α-manganese monotelluride by DFT-PBE -> cell length a 4.108 angstrom, c lattice constant 6.452 angstrom, mass per unit volume 6.430 g/cm^3, average nearest-neighbor distance 2.868 angstrom [observed: a = 4.143 Å (α, NiAs type, 293 K), density 6 g/cm³ (hexagonal, 298 K)]
SiO2 (silicon(IV) oxide) in Pccn, No. 56 by DFT-PBEsol -> cell length a 4.734 angstrom, lattice parameter b 8.095 angstrom, c lattice constant 8.642 angstrom, mass per unit volume 2.410 g/cm^3, average nearest-neighbor distance 1.616 angstrom [observed: SiO2 (amorphous, fused quartz fiber): density 2.2 g/cm³]